| crystal | space group | case | experiment | functional | remark | result |
|---|---|---|---|---|---|---|
| PNbS4 | Cm, No. 8 | - | - | r²SCAN+D3(BJ) | - | formation energy from the elements -0.63 eV per atom |
| Fe5Co2MnNi2 | P4/mmm, No. 123 | -1% uniaxial strain along [100] | - | GGA-PBEsol | - | DOS within ~0.2 eV of E_F 1.236 states/eV per atom; spin polarisation of the electronic states near the Fermi level -43.12 %; maximum spin magnetic moment on a single atom 2.679 Bohr magnetons; strain energy 0.119 meV per atom; σ (uniaxial, tension positive) -0.224 GPa |
| WZ AlAs | - | - | AlAs (zincblende, F-43m): band gap = 2.15 eV (298 K) | GW (G₀W₀@LDA) | - | calculated VBM–CBM gap 2.18 eV |
| Sc2AlN3 | C2/m, No. 12 | - | - | GGA-PBE | without LO-TO splitting | highest Γ-point phonon frequency 646 cm^-1 |